Simulation summary

Q: What does rev-vdW-DF2 give for splitting of RuCl2(CO)2* into RuCl2(CO)* + CO* on the mixed aluminum/ruthenium-terminated RuAl(110) surface (remark: an earlier saddle may be higher)?
A: The ruthenium-oxygen distance in the activated complex (bond being broken) is 2.73 angstrom, the absolute value of the transition-state imaginary frequency, frozen slab is 87 cm^-1, the net atomic Bader charges summed over the adsorbate in the transition state is -2.21 e and the zero-point energy contribution to the forward activation barrier is -0.01 eV.

Task: estimate the rev-vdW-DF2 result for AlHCl2 adsorbate on Al/Cu-terminated θ-phase CuAl2(101).
Answer: shortest adsorbate-to-substrate Al–Cu bond distance 2.39 angstrom, shortest bond between an Al atom of the adsorbate and an Al atom of the surface 2.77 angstrom, shortest adsorbate-to-substrate Cl–Al bond distance 2.47 angstrom, shortest adsorbate-to-substrate H–Al bond distance 1.76 angstrom, maximum Al–Cl bond distance in the adsorbate 2.29 angstrom and d(Al–H) in the adsorbate 1.74 angstrom

Task: estimate the r2SCAN molecular dynamics result for the recoil ejection of OH from the surface of GaN(10-10) with a single OH on each outermost Ga and a single H on each outermost N (center-of-mass impulse on OH along the outward normal, with its O atom 0.48 Å below the highest atom and 1 O-Ga bond to the substrate, cell area 0.99 nm², T = 0 K) (remark: not checked against measurements).
Answer: kinetic energy left in the outward centre-of-mass motion of OH once free of the surface, estimated for a recoil of 5.243 eV 0.14 eV and kinetic energy left in the outward centre-of-mass motion of OH once free of the surface, estimated for a recoil of 7.191 eV 2.16 eV

Q: What does TASK give for interstitial Si near the interface of SiO2 on Si(001) (model 3) (5.4 Å into Si from interface 1, 4 Si bonds at q = +2, 4 Si bonds at q = -1) (remark: one site in one model; one charge is only metastable; the defect moves or rebonds away from this site; the same calculation in HSE06 missed its lab check)?
A: The ε(0/-1) − E_VBM, Si is 1.09 eV.

Task: estimate the RPBE at r2SCAN's lattice result for Al-site C adjacent to O-site F in α-aluminum oxide (space group R-3c) (q = +3, point group C1).
Answer: average distance between the defect C atom and 3 neighboring O atoms 1.306 angstrom and average distance between the defect F atom and 2 neighboring Al atoms 1.876 angstrom

Task: estimate the ωB97M-V//r2SCAN+rVV10 result for the ligand transfer F* + Hhfac → hfac* + HF, which hands hfac to a top Hf atom (originally bonded to 5 F and 1 O) on amorphous HfO2 surface with an F coverage of 6.7 nm⁻² (surface area of 1.19 nm² per cell) (remark: r2SCAN+rVV10 missed its lab check on barriers; a higher saddle may lie on the way; a lower path may exist; a more strongly bound state lies off this path; one patch of a glass that a learned potential made; the barrier may be largely the molecule's release from another site; the surface is metastable, as it has a lower form).
Answer: overall energy barrier, desorption included (largest energy rise from any state to any later state) 1.12 eV

Task: estimate the DFT-PBEsol result for a 2-atom Pd cluster on β-Si3N4(10-10) with 4.5 NH2 and 4.5 NH per nm² (lowest form found, unreacted with the surface) (remark: the same calculation in r2SCAN+rVV10 missed its lab check).
Answer: formation energy per atom with respect to bulk metal 2.20 eV and E_bind per atom, free-atom reference (positive = stable) 2.24 eV

Task: estimate the ωB97M-V/SMD//B3LYP-D4 with 12 explicit outer waters result for [Hf(OH)6]²⁻(aq) + C2H4O3(aq) ⇌ [Hf(C2H2O3)(OH)4]²⁻(aq) + 2 H2O (ligand, in any protonation state: glycolate) (remark: not checked against measurements, and ωB97M-V/SMD's mean absolute error on binding constants is 2.5 log units; a structure keeps a stray imaginary mode).
Answer: log10(Keq) at T = 25 °C 11.1 and ΔrG⦵(25 °C) -63.1 kJ mol⁻¹

Q: What does DFT (LDA) give for a perovskite cell of 8 CaTiO3 units with 1 of its titanium atoms replaced by carbon (relaxed to zero stress, space group P1, pseudocubic a ≤ b ≤ c, monodomain at 0 K, strain clamped) (remark: the same calculation in r2SCAN+rVV10 missed its lab check; the cell is polar, so this may be a frozen ferroelectric's response; r2SCAN+rVV10 overestimates undoped CaTiO3's permittivity)?
A: The large-signal permittivity along c over ±1 MV/cm is 79.5, the field-induced polarization at 1 MV/cm along c (stiffer field polarity) is 6.44 μC/cm², the electrostatic energy density stored under a c-axis field of 1 MV/cm in the stiffer sense is 2.95 J/cm³, the polarization change ΔP from 0 to 1 MV/cm along the softer of the ±c directions is 7.46 μC/cm² and the Wst at 1 MV/cm (field along the softer of ±c) is 3.38 J/cm³.

Task: estimate the RPBE on rescaled r2SCAN geometries result for Ar in an interstitial position in hafnium nitride (space group Fm-3m) (minimum-energy Ar_N kick-out configuration, Ar adjacent to 4 N and 6 Hf, N host atoms displaced from lattice sites, Ar from Ar gas) (remark: not checked against measurements; the small cell strains the interstitial, raising its energy).
Answer: solution energy without ZPE correction 13.66 eV and solution energy including r2SCAN zero-point energy 13.72 eV

Q: What does DFT-r2SCAN give for anatase TiO2 (I41/amd) with a 3.12% F fraction on the O sublattice (1.8×10²¹ cm⁻³) (regularly spaced neutral dopants, constrained to the pristine r2SCAN cell) (remark: not checked against measurements)?
A: The spin–orbit coupling (SOC) contribution to the Fermi level position above the conduction band bottom for rigid-band filling of the pure host to the same electron density is 0.000 eV.

Q: What does r2SCAN+rVV10 give for an adsorbed Al monomer on compressively strained Cu(100) (1.5%, biaxial)?
A: The energy change upon incorporation by exchange with a surface atom is -0.158 eV.

Task: estimate the DFT-HSE06 result for a N-on-O antisite adjacent to an O-site vacancy in sinoite (disilicon dinitride oxide) (lowest-energy configuration for each charge state) (remark: not checked against measurements).
Answer: relaxation volume ΔV_rel of the -1 charge state, Fermi energy at the valence band edge -5.2 Å^3, ΔV_rel (q = -1, EF = EC) -14.5 Å^3, sensitivity of the defect formation energy to biaxial tensile strain in the (001) plane, charge state -1, electron chemical potential at the VBM 127 meV/% and strain coefficient of the formation energy for uniaxial stress along [100], tension positive, charge state q = -1, EF = VBM 72 meV/%

Task: estimate the LAK on r2SCAN geometries result for an O atom (bonded to 2 In and 2 Ga at 1.87 to 2.36 Å) in amorphous In-Ga oxide (In:Ga = 1:2) (defect-free, quenched sample 7) (remark: such values missed their lab check; a learned potential made the glass).
Answer: C_Q(¹⁷O) 2.29 MHz

Q: What does r2SCAN+rVV10//rev-vdW-DF2 give for the reaction Ir(CH2CHCHCH2)Cp(g) → Ir(s) + 9/2 C2H2(g) + H2(g) (remark: this method missed its lab check, putting depositions too far uphill)?
A: The electronic reaction energy ΔEr is 9.44 eV, the ΔrG at 200 °C, pi = 1 bar for every gas is 5.39 eV, the ΔrG at 300 °C, pi = 1 bar for every gas is 4.66 eV and the ΔrG at 400 °C, pi = 1 bar for every gas is 3.93 eV.

Q: What does rev-vdW-DF2 give for the band of the skeletal bend at CH bonded to two C and Hf (mixed with the bend of CH bonded to two C and Hf; skeletal bend at Hf bonded to five C, N and two O; the higher in wavenumber of 2 such; 2 modes per cell) at the reacting site before the step O-Hf(C5H5)(NMe2)(OH)* + H2O → O-Hf(C5H5)(OH)2* + HNMe2 (earlier: HfCp(NMe2)3 binds at O-H and loses NMe2 as HNMe2, then H2O replaces the grafted group's NMe2 with OH, releasing HNMe2) on α-cristobalite SiO2(101) with 4.9 single silanols per nm² (1.6 nm² cell) (remark: not checked against measurements)?
A: The integrated IR absorption intensity per cell, polarised along the surface normal is 0.0 km/mol.

Task: estimate the RPBE//rev-vdW-DF2 result for the reaction SiH3CH3* → SiH2CH3* + H* on Si-terminated PtSi(011) (axes b < a < c) precovered with 5.1 F per nm² (1.58 nm² cell) (remark: not checked against measurements; it may split as it lands).
Answer: ΔE of reaction with adsorbates at infinite separation 0.27 eV

Task: estimate the harmonic transition-state theory on RPBE//rev-vdW-DF2 result for the reaction Ru(chd)(CO)3* → Ru(CO)3* + chd* on Ru(10-15) (chd: 1,3-cyclohexadiene) (remark: the barrier may be far too high, as the path may not begin at the reactant's lowest pose; it probably has a faster way to split; DFT didn't follow the whole path).
Answer: log10 kf(200 °C) in s⁻¹ -1.9, log10 kf(300 °C) in s⁻¹ 0.5 and log10 kf(400 °C) in s⁻¹ 2.2

Task: estimate the r2SCAN with a full core hole result for an O atom (neighbours Ga at 1.88 Å (which has 5 O), Ga at 1.98 Å (6 O), In at 2.18 Å (5 O), In at 2.50 Å (4 O); 2.75 Å from the defect) at an O vacancy (charge 0; the missing O was bonded to 4 In; nearest metals In at 1.6 Å, In at 2.2 Å, In at 2.2 Å, In at 2.6 Å and In at 3.6 Å) in amorphous In-Ga-O with In:Ga = 2:1 (broadened by 1 eV, energy scale aligned to the experimental peak of ZnO) (remark: not checked against measurements; a learned potential made the glass).
Answer: oxygen K-edge photoabsorption cross section at peak 1 of 2 0.96 Mb and O K-edge absorption cross section at the 2nd of 2 peaks 0.79 Mb

Q: What does r2SCAN+rVV10 give for polar orthorhombic (Pca21) Hf0.25Zr0.75O2 with Sr on 6.25% of the cation sites and compensating vacancies on 3.12% of the O sites (stress-free, one quasi-random Zr23Hf7Sr2O62 cell)?
A: The volumetric mass density is 6.845 g cm⁻³ and the effective polar vibrational mode frequency is 295 cm^-1.

Task: estimate the DFT-r2SCAN result for an O atom (bonded to 3 Ga; 3.50 Å from the defect) at an O vacancy (charge 0; the missing O was bonded to 3 Ga; nearest metals Ga at 1.5 Å, Ga at 1.7 Å, Ga at 2.9 Å, Ga at 3.0 Å and Zn at 3.5 Å) in amorphous Ga-Zn oxide (Ga:Zn = 5:1) (remark: such values missed their lab check; a learned potential made the glass).
Answer: C_Q(¹⁷O) 6.68 MHz and quadrupolar asymmetry parameter ηQ 0.54

Task: estimate the r2SCAN on HSE06 geometries result for N-site C adjacent to N-site C in c-boron nitride (charge +1, spin 1/2, about C2v symmetry, nucleus: N with 4 B at 1.54 to 1.57 Å, 2.43 Å from the atom with the most spin, mean of 2 alike) (remark: in a test radical the isotropic part was over 25% off the all-electron value).
Answer: ¹⁴N Fermi contact hyperfine constant 10.3 MHz and nitrogen-14 anisotropic hyperfine parameter (A∥ − a)/2 4.01 MHz

Task: estimate the DD-r2SCAN result for Al-site Zn in rhombohedral perovskite LAO (lowest-energy configuration for each charge state) (remark: rough, as the host's stress is far from linear; not checked against measurements).
Answer: relaxation volume ΔV_rel of the +1 charge state, Fermi energy at the valence band edge 7.2 Å^3 and ΔV_rel (q = +1, EF = EC) 5.8 Å^3

Task: estimate the TASK result for near-interfacial C-site Si in the SiO2/4H-SiC(1-100) system (in 4H-SiC, 2.1 Å from interface 2, site coordinated by 4 Si) (remark: one site in one model; a metastable level in HSE06; the same calculation in HSE06 missed its lab check).
Answer: defect level (+1/0) above EV of 4H-SiC 0.08 eV